First-principles data

HSE06 run on monoclinic MgPb4Se5 (magnesium lead selenide) in C2/m, (100) surface, 12.2 Å thick finished: ionization potential = 4.69 eV
r2SCAN run on orthorhombic GaAlAsSb in Pmm2, neutral Ga vacancy (V(Ga)) (site 1 of 3), supercell of 24 atoms finished: density of states within about 0.4 eV of the Fermi level = 0.359 states/eV per atom
TM run on cubic MnRu2Sb (manganese ruthenium antimonide) in Fm-3m finished: net magnetic moment = 1.01 μB per atom
PBEsol run on MgSiO3 perovskite, Pt dopant on a Mg site (Pt(Mg)), substituted fraction x = 1/8 finished: net spin moment of the cell = 2 μB, largest spin moment on one atom = 1.167 μB
r2SCAN run on CsRb4Br5 in I4/mmm, (110) surface, 10.4 Å film finished: ionization potential = 5.98 eV
PBEsol+D3 run on monoclinic Ga7PAs6 in Cm finished: theoretical widest gap near the Fermi level = 0.705 eV, theoretical gap between filled and empty levels = 0.705 eV
PBEsol run on orthorhombic SrAl2S4 (strontium aluminum sulfide) in Cccm, neutral S vacancy (V(S)) (site 2 of 2), 28-atom supercell, elemental reference states finished: formation energy = 3.58 eV
rev-vdW-DF2 run on tetragonal GeSiC(110) slab in I41md, 4.7 Å thick finished: electron affinity = 3.26 eV
r2SCAN run on Nb2WMo2S10, V substituting for Mo (site 2 of 2) in a sheet, 1 in 4 finished: theoretical widest gap near the Fermi level = 1.048 eV, theoretical gap between filled and empty levels = 0.000 eV
optPBE-vdW run on monoclinic InCoTiS3 (indium cobalt titanium sulfide) in P21/m, neutral Co vacancy (V(Co)), 36-atom supercell, elemental reference states (remark: doubtful: it includes the strain energy of another functional's geometry) finished: formation energy = 0.53 eV
PBEsol run on orthorhombic Sc2LiAgSe4 (scandium lithium silver selenide) in Ima2 finished: formation energy = -1.31 eV per atom
r2SCAN+D4 run on MgZn3O4 in I4/mmm, (100) surface, 6.4 Å film finished: surface energy = 1.07 J/m²